First-principles data

When tetragonal Au2Nb3 [I4/mmm] is calculated with DFT (PBEsol), the mean density of states in a window of roughly ±0.2 eV centred on EF is 0.687 states/eV per atom.
We ran DFT (PBEsol) on the (100) surface of tetragonal SnPb4Se5 [I4/mmm] (4.3 Å thick layer) and found that its IP is 4.67 eV.
When neutral W on the Si site (next to 3 Mo, 5 Si, 1 V and 1 W) in orthorhombic MoWVSi6 [Fmm2] (27-atom supercell, referenced to the pure elements) is calculated with DFT (PBE), the formation enthalpy is 2.85 eV.
We ran DFT (PBEsol) on MgCd3O4 [P-43m] and found that its unit cell dimension a is 4.937 Å.
We ran optB88-vdW on a sheet of Ta2MoWS8 and found that its heat of formation is -1.11 eV/atom.
We ran DFT (PBE) on the (11-20) surface of CuPt-ordered Ga2AsSb [R3m] (6.3 Å thick layer) and found that its surface energy per unit area is 0.51 J/m2.
When As substituting for Se in beta-InSe [P63/mmc] (1 in 16) is calculated with DFT-LDA (remark: doubtful: it includes the strain energy of another functional's geometry), the substitution energy is 1.52 eV.
We ran DFT (PBEsol) on the (001) surface of orthorhombic NbTa2Si6 [C222] (19.8 Å thick layer) and found that its mean density of states in a window of roughly ±0.2 eV centred on EF is 0.578 states/eV per atom.
We ran DFT (PBE) on tetragonal ZrHfC2 [P4/mmm] and found that its mean density of states in a window of roughly ±0.4 eV centred on EF is 0.153 states/eV per atom.
When a nanosheet of monoclinic Mg2CaI6 [C2/m] (1 monolayer) is calculated with DFT-LDA, the IP is 6.82 eV.
We ran r2SCAN meta-GGA on the (010) surface of orthorhombic WNbVTaO8 [Imm2] (10.2 Å thick layer) (remark: doubtful: the cell isn't fully relaxed) and found that its mean density of states in a window of roughly ±0.2 eV centred on EF is 0.425 states/eV per atom.
When trigonal AlB2P2As [P3m1] is calculated with PET-OMAD-S (machine-learned potential), the elastic constant C44 is 53.15 GPa.
When the (100) surface of orthorhombic AgLi2Sb [Cmcm] (8.1 Å thick layer) is calculated with SCAN, the IP is 3.51 eV.
When tetragonal HgCdTe2 [P-4m2] is calculated with r2SCAN meta-GGA, the cell volume per atom is 35.4 A^3/atom.
In the lab, SiO2 (amorphous) shows an ionisation energy of 9.4 eV. We ran PBE+D3 on the (100) surface of α-cristobalite SiO2 [P43212] (5.0 Å thick layer) and found that its IP is 8.77 eV.
We ran PBE+D3(BJ) on hexagonal NbMoS4 [P-6m2] (at a (0001) biaxial strain of -1.2%) and found that its mean density of states in a window of roughly ±0.4 eV centred on EF is 0.363 states/eV per atom.